Calculated properties

Ge1 Si1 (Pm, monoclinic), V_{Si}^0 (site 2 of 4), supercell of 32 atoms, under germanium-rich conditions by WC (remark: doubtful: it includes the strain energy of another functional's geometry) → formation energy 2.59 eV
hafnium zirconium nitride Hf3Zr2N5 (C2/m, monoclinic), N_{i}^0, 30 atoms per supercell, pure elements as reference by SevenNet-l3i5 (machine-learned potential) → formation energy 2.27 eV
Al1 As6 In1 Sc3 Y1 (Pmm2, orthorhombic), V_{As}^0 (site 5 of 6), 24 atoms per supercell, pure elements as reference by LDA (remark: doubtful: it includes the strain energy of another functional's geometry) → formation energy 2.48 eV
silver oxide Ag2O (P4_2/nnm, tetragonal), V_{O}^0, +1.5% biaxial (001) strain, 24-atom supercell, Ag-rich conditions by GGA-PBEsol → formation energy 0.43 eV
TaS2 (R-3m), neutral O interstitial, 24-atom cell, S-rich by vdW-DF-C09 (remark: doubtful: it includes the strain energy of another functional's geometry) → formation energy -0.03 eV
B1 Mg1 Na1 O3 (C2/c, monoclinic), Mg_{Na}^0, 36 atoms per supercell, pure elements as reference by SCAN (remark: doubtful: it includes the strain energy of another functional's geometry) → formation energy 2.74 eV
Sc-Pt-In compound ScPtIn (P31m, trigonal), In_{Sc}^0, 27 atoms per supercell, pure elements as reference by GGA-PBE (remark: doubtful: it includes the strain energy of another functional's geometry) → formation energy 1.78 eV
Ti2AlN (P63/mmc), neutral Al-on-N antisite, 32-atom cell, from the pure elements by SevenNet-0 (machine-learned potential) → formation energy 8.07 eV
KRb2Au3Sb2 (R-3m), neutral Rb vacancy, 32-atom cell, from the pure elements by PET-OMat-S (machine-learned potential) → formation energy 0.90 eV
Be-Ti compound Be12Ti (C2/m, monoclinic), V_{Be}^0 (12-fold site), supercell of 26 atoms, under beryllium-rich conditions by r²SCAN (remark: doubtful: it includes the strain energy of another functional's geometry) → formation energy 1.78 eV
Ti3VSi2C2 (P3m1), neutral C vacancy (next to 3 Ti and 3 V), 32-atom cell, from the pure elements by SevenNet-l3i5 (machine-learned potential) → formation energy 2.42 eV
yttrium tantalum niobium oxide Y2TaNbO8 (C2, monoclinic), H_{i}^0, 24 atoms per supercell, pure elements as reference by GGA-PBEsol → formation energy 1.52 eV
half-Heusler LiMgBi (F-43m, cubic), V_{Mg}^0, 24 atoms per supercell, pure elements as reference by AM05 → formation energy 1.82 eV
lead zirconium titanium oxide Pb3ZrTi2O9 (P4mm, tetragonal), V_{O}^0 (site 1 of 6), 30 atoms per supercell, pure elements as reference by vdW-DF-cx (remark: doubtful: it includes the strain energy of another functional's geometry) → formation energy 5.65 eV
zircon (ZrSiO4), Si_{Zr}^0, 36 atoms per supercell, pure elements as reference by PET-OMat-S (machine-learned potential) → formation energy 6.58 eV
magnesium cadmium chloride MgCdCl4, V_{Cl}^0 (next to 1 Cd and 2 Mg) in a sheet, 24 atoms per supercell, pure elements as reference by GGA-PBEsol → formation energy 3.64 eV